Computed values

At the r2SCAN with HSE06 band edges level, the oxygen self-interstitial in Sr2Zr7O16 (R-3) (growth conditions most conducive to defect formation) (remark: further charges may be stable) shows a formation energy at the VBM for charge state +2 of 0.49 eV.
According to r2SCAN with HSE06 band edges, TiCu2Al deposited on AlGaSb2(001) (remark: this method failed its lab check) has an n-SBH of 0.47 eV and a p-SBH of 0.38 eV.
According to HSE06 with spin–orbit coupling, p-type carriers in ordered Ba0.5Sr1.5Ge (Pmc21) has a Seebeck coefficient S at T = 300 K and doping concentration 1e+21 cm⁻³ of 45 uV/K.
According to r2SCAN, Ca4Pt2Cu (R-3m) has a V_zz(Pt) of -1.31 ×10²¹ V/m² and an electric field gradient asymmetry η at the platinum nucleus of 0.00.
At the r2SCAN level, HfRuPtAl (I-4m2) shows an absolute value of eQV_zz/h at the ruthenium nucleus of 24.9 MHz, a max. NQR freq. (Ru) of 7.46 MHz, a V_zz(Pt) of 10.4 ×10²¹ V/m² and an electric field gradient asymmetry η at the platinum nucleus of 0.00.
According to r2SCAN, Ni2PtZn (I-4m2) has a V_zz(Pt) of 5.40 ×10²¹ V/m² and an electric field gradient asymmetry η at the platinum nucleus of 0.00.
According to r2SCAN+rVV10 shifted to the HSE06 gap, TiTeSe4 (C2/m) has a coefficient of direct absorption for 589 nm light of 33 per μm.
According to r2SCAN, YFe2Si3 (Cmcm) has a spin-wave velocity along the fastest direction of 30 km s⁻¹.
According to r2SCAN, iridium-193 Mössbauer spectra of Ir2Ge5 (C2/c) has a quadrupolar splitting for Ir of 3.02 mm/s, a V_zz(Ir) of 18.5 ×10²¹ V/m² and an electric field gradient asymmetry η at the iridium nucleus of 0.60.
At the r2SCAN level, RaMn2Sb2 (I4/mmm) shows an antiferromagnetic-to-paramagnetic transition temperature of 329 K, a T_ord (mean field) of 747 K, a bandwidth of spin-wave excitations of 84 meV and a smallest spin wave velocity of 23 km s⁻¹.
At the r2SCAN level, a neutral missing tantalum atom in Ta3W (Immm) (Wyckoff position 4j (0.5, 0, 0.26), Ta-rich limit) (remark: ends as W on Ta's site, 3.3 Å from a vacancy of W) shows a change in net magnetic moment of 0.0 μ_B.
According to r2SCAN with hybrid band edges, amorphous Ti0.7Nd0.3O1.85 on top of GaN (remark: a learned potential made the glass; 4f levels left out; this method missed its lab check) has a valence-band offset ΔE_v (hole barrier) of 1.034 eV.
At the r2SCAN with spin–orbit coupling level, Y2Ni15Zn2 (R-3m) shows a local orbital moment on Y for spin quantisation along the c axis of -0.006 μ_B and a m_orb(Y) for M ∥ a of -0.004 μ_B.
According to r2SCAN with HSE06 band edges, a manganese substitutional on gallium in wurtzite GaP (growth conditions most conducive to defect formation) has a defect formation energy with E_F halfway between the VBM and CBM of 0.54 eV.
According to HSE06 with spin–orbit coupling, SbTe (P-3m1) has a Seebeck tensor component S_aa at 900 K without doping of 8 uV/K, an intrinsic S_cc(300 K) of 155 uV/K and an intrinsic S_cc(600 K) of 131 uV/K.
At the r2SCAN+rVV10 level, Rb2Hg2ThI6 (C2/m) shows a V_zz(Hg) of 4.60 ×10²¹ V/m² and an electric field gradient asymmetry η at the mercury nucleus of 0.44.
According to r2SCAN+rVV10 with HSE06 band edges, the strontium self-interstitial in Sr4As2O (I4/mmm) (remark: further charges may be stable) has an E(+1/0) - E_VBM of 1.82 eV.
At the r2SCAN level, Sc3Pt2Ga (P4/mmm) shows a V_zz(Pt) of -3.92 ×10²¹ V/m² and an electric field gradient asymmetry η at the platinum nucleus of 0.00.
According to r2SCAN with spin–orbit coupling, Fe2NiAl (P4/mmm) has a local orbital moment on Fe for spin quantisation along the c axis of 0.049 μ_B and a m_orb(Fe) for M ∥ a of 0.049 μ_B.
According to r2SCAN with spin–orbit coupling, electrons in Bi3AsS3 (P21/m) (remark: The undoped crystal's own electrons and holes change the coefficient by 10 μV/K or more up to 10¹⁹ per cm³ at 300 K, up to 10¹⁹ at 600 K and up to 10²⁰ at 900 K, and the second set's often at heavier doping and lower temperature too. Those values, of which some even have their sign reversed, hang on the gap, and on giving electrons and holes the same relaxation time. r2SCAN usually makes a gap too narrow. HSE06 gives these bands a gap of 0.05 eV) has a Seebeck coefficient S at T = 300 K and doping concentration 1e+18 cm⁻³ of -5 uV/K.
According to r2SCAN with HSE06 band edges, hafnium on the magnesium site in Mg2HfO4 (C2/m) (growth conditions most conducive to defect formation) (remark: further charges may be stable) has a formation energy at the VBM for charge state +2 of -7.83 eV, a formation energy at the VBM for charge state +1 of -3.53 eV and a formation energy at the VBM for charge state 0 of 1.75 eV.
According to r2SCAN with spin–orbit coupling, Fe2IrPt (I4/mmm) has a m_orb(Fe) for M ∥ a of 0.075 μ_B.
According to r2SCAN, gold-197 Mössbauer spectra of Y3AuAl3Ge2 (P-62m) has a quadrupolar splitting for Au of -0.81 mm/s, a V_zz(Au) of -7.65 ×10²¹ V/m² and an electric field gradient asymmetry η at the gold nucleus of 0.00.
At the DD-RSH-CAM level, Cu vacancy in Ba2Cu2Cd2S5 (C2/m) (remark: further charges may be stable) shows an E(0/-1) - E_VBM of 0.84 eV and an E_CBM - E(0/-1) of 1.93 eV.
At the r2SCAN level, the 189Os Mössbauer spectrum of NaOsF6 (Fm-3m) shows an e²qQ for Os of -0.01 mm/s, a V_zz(Os) of -0.009 ×10²¹ V/m² and an electric field gradient asymmetry η at the osmium nucleus of 0.00.
According to r2SCAN with spin–orbit coupling, ScAl3C3 (P63/mmc) (remark: The undoped crystal's own electrons and holes change the coefficient by 10 μV/K or more up to 10¹⁹ per cm³ at 600 K and up to 10²⁰ at 900 K, and the second set's often at heavier doping and lower temperature too. Those values, of which some even have their sign reversed, hang on the gap, and on giving electrons and holes the same relaxation time. r2SCAN usually makes a gap too narrow. HSE06 gives these bands a gap of 0.74 eV) has a thermoelectric power of the undoped crystal at 300 K of -15 uV/K, a thermoelectric power of the undoped crystal at 600 K of -39 uV/K and a thermoelectric power of the undoped crystal at 900 K of -49 uV/K.
At the r2SCAN level, Rh2PtBi4 (Fdd2) shows a V_zz(Rh) of 1.97 ×10²¹ V/m², a V_zz(Pt) of -11.8 ×10²¹ V/m² and an electric field gradient asymmetry η at the platinum nucleus of 0.64.
At the HSE06 with a spin-orbit shift level, PbI2 on BiOI shows a calculated band gap E_g of the bottom layer of 1.938 eV and a calculated band gap E_g of the top layer of 2.450 eV.
At the r2SCAN level, ordered Ba1.5Sr0.5Mg (P4/mmm) shows a total density of states (TDOS) at E_F of 0.85 per eV per atom and a band value of the electronic specific heat coefficient of 6.00 mJ/(mol K²).
At the r2SCAN level, Ni–B–P glass (48 at.% Ni, 29 at.% B and 23 at.% P) (remark: a learned potential made the glass) shows an average coordination number of 8.930 and a mean bond length of 2.267 angstrom.
At the r2SCAN level, amorphous Sr0.7Hf0.3O1.3 on top of Si (remark: a learned potential made the glass; this method failed its lab check) shows a gate insulator density ρ_ins of 5.565 g/cm3 and an optical dielectric constant of the insulator of 3.302.
At the r2SCAN with spin–orbit coupling level, CrZrSe3 (R-3) shows a magnetic anisotropy constant K of -0.073 MJ/m³ and a magnetocrystalline anisotropy (MCA) of -0.052 meV per magnetic atom.